Formula & Space group & Theory & Result \\
\hline
Na₂Bi₂SeS₃ & No. 44 & LDA & mean distance from Se to its 6 nearest neighbours 2.863 Å \\
BiSb₃SeSTe₄ & No. 8 & PBE+D3(BJ) & mean distance from Se to its 6 nearest neighbours 2.996 Å; mean distance from S to its 6 nearest neighbours 2.943 Å \\